NbP (I4$_{1}$md, No. 109), (001)-plane biaxial strain: +2%, cell clamped out of plane by PBEsol → mean nearest-neighbour distance 2.546 Å, minimum distance from Nb to its nearest neighbors 2.546 Å, longest Nb–neighbour distance in the first coordination sphere 2.564 Å
SiGe$_{2}$N$_{4}$ (P2$_{1}$/m, No. 11), [001], [010] shear strain component = +2.25% by PBEsol → mean nearest-neighbour distance 1.783 Å, minimum distance from N to its nearest neighbors 1.735 Å, longest N–neighbour distance in the first coordination sphere 1.866 Å
MoVS$_{4}$, two-dimensional (2D) nanosheet by PBEsol → mean nearest-neighbour distance 2.346 Å, thickness d from the bottommost to the topmost atom 3.094 Å, length of lattice vector a 3.120 Å, unit-cell parameter b 5.409 Å, mean distance d$_{avg}$ of the 6 nearest atoms from the Mo site 2.393 Å
Na$_{2}$Be$_{2}$O$_{3}$ (P2$_{1}$/c, No. 14), [001], [010] shear strain component = +1.12% by PBEsol → mean nearest-neighbour distance 1.800 Å, minimum distance from Na to its nearest neighbors 2.190 Å, longest Na–neighbour distance in the first coordination sphere 2.314 Å
Bi2ScAlO6 (P4/mmm), on the lattice of Bi2FeAlO6 by PBE → mean nearest-neighbour distance 2.012 Å, mean distance d$_{avg}$ of the 6 nearest atoms from the Sc site 1.965 Å
Hf$_{2}$SnGeO$_{8}$ (Immm, No. 71), (100)-plane biaxial strain: +1%, cell clamped out of plane by r2SCAN → mean nearest-neighbour distance 1.983 Å, minimum distance from Hf to its nearest neighbors 2.055 Å, longest Hf–neighbour distance in the first coordination sphere 2.121 Å
Hg5S4Se (I-4m2), on the lattice of Cd5S4Se by PBEsol → mean nearest-neighbour distance 2.539 Å, mean distance d$_{avg}$ of the 4 nearest atoms from the Hg site 2.549 Å
TaTiSi$_{2}$ (Pmmm, No. 47), with the lattice vectors of ZrTiSi$_{2}$ by PBEsol → mean nearest-neighbour distance 2.695 Å, mean distance d$_{avg}$ of the 12 nearest atoms from the Ta site 2.828 Å